First-principles data

compound; symmetry; system; theory; result
iron nickel selenide (FeNi₂Se₄); C2/m, #12; spins up-up-down; OFR2; "D(E) averaged from about 0.4 eV below to about 0.4 eV above EF 0.706 states/eV per atom; electron spin polarization in an energy window around EF -5.30 %; largest local spin magnetic moment μ_spin 1.289 μB"
MnPd8; I4/mmm; spins alternating (101) planes; r²SCAN; "D(E) averaged from about 0.4 eV below to about 0.4 eV above EF 1.167 states/eV per atom; largest local spin magnetic moment μ_spin 4.287 μB"